- adsorbate-free In2O3(111) in the bixbyite structure, surface In atom (bonded to 5 O, and to O of the adsorbate; 1.3 Å below the adsorbate-free surface's top heavy atom; one of 2 alike) beside the adsorbed product of the step MoO2Cl2 → MoO2Cl* + Cl*, areal coverage of 0.56 per square nanometer: HSE06 ΔSCF on r2SCAN+rVV10 geometries (remark: its lab check passed, but had no case like this; the product may have lower forms) In 3d5/2 relative binding energy (substrate line set to zero) 0.07 eV
- clean surface of InGaZnO4 in the amorphous phase, surface In atom (bonded to 4 O, and to O of the adsorbate; 1.1 Å below the adsorbate-free surface's top heavy atom) beside reacted HCOOH (split into CHO2 (on In and Zn) and H (on O)), areal coverage of 0.86 per square nanometer: r2SCAN ΔSCF on r2SCAN+rVV10 geometries (remark: its lab check passed, but had no case like this; one small patch, and a learned potential made the glass; other products may be lower) In 3d5/2 relative binding energy (substrate line set to zero) 0.46 eV, ΔBE_initial(In 3d5/2) vs. substrate peak 0.21 eV, final-state contribution to the In 3d5/2 core-level shift relative to the substrate peak 0.25 eV